formula & symmetry & theory & remark & result \\
\hline
CoBO3 & R-3c & r2SCAN+U & - & D$_{calc}$ 4.99 g/cc; decomposition energy ΔE$_{d}$ (compound minus competing phases) 49 meV/atom \\
HgTh$_{2}$Te & I4/mmm, No. 139 & r2SCAN+rVV10 & - & atomic volume 27.9 A^3/atom \\
PdIrBa$_{2}$B$_{2}$N$_{2}$ & P$\bar{4}$m2, No. 115 & r²SCAN & - & atomic volume 16.1 A^3/atom \\
TaCu$_{16}$Y$_{7}$O$_{32}$ & P2, No. 3 & r2SCAN+U & the magnetic order is undecided & maximum local moment m$_{max}$ 0.61 Bohr magnetons; saturation magnetization 0.19 T; magnitude of the spin polarisation of the Fermi-level density of states 100 %; energy by which FM order is favored over the best competing order 0.0 meV per magnetic atom \\
Mg$_{4}$KSbTe$_{3}$ & P$\bar{3}$m1, No. 164 & optB86b-vdW & - & atomic volume 33.2 A^3/atom \\
Zr$_{6}$Sc$_{2}$Mg$_{2}$C$_{3}$N$_{7}$ & Cmmm, No. 65 & LDA & - & atomic volume 11.5 A^3/atom \\
LiGeSi$_{2}$As$_{3}$ & P6$_{3}$/m, No. 176 & r2SCAN+rVV10 & - & atomic volume 24.5 A^3/atom \\
LiSbO$_{3}$ & R$\bar{3}$, No. 148 & rev-vdW-DF2 & - & D$_{calc}$ 5.10 g/cc; decomposition energy ΔE$_{d}$ (compound minus competing phases) 24 meV/atom \\
HfBa$_{4}$O$_{6}$ & R$\bar{3}$c, No. 167 & the study of doping limits (r2SCAN, against HSE06's band edges) & - & upper limit of the Fermi level under n-type doping, measured down from the CBM 0.57 eV \\
HfGe$_{4}$O$_{10}$ & C2/m, No. 12 & PBEsol & - & atomic volume 10.6 A^3/atom \\
CoHPO$_{3}$·H$_{2}$O & Ama2, No. 40 & harmonic phonons (r2SCAN+U+rVV10, with PBEsol+U's Born charges) & - & softest zone-centre optic mode frequency (r²SCAN+U, negative when imaginary) 125 1/cm; max. phonon frequency at q = 0 (r2SCAN+U, without NAC) 3619 1/cm; lowest phonon frequency at cell-doubling wave vectors (r2SCAN+U, negative if imaginary) -55 1/cm; imaginary soft-mode frequency from r2SCAN with a Hubbard U correction (most negative value, 0 if none) -55 1/cm; phonon ω$_{max}$ (r2SCAN+U) 3647 1/cm \\
Nb$_{7}$GaO$_{12}$ & R3, No. 146 & r²SCAN & - & bulk modulus K 158 GPa \\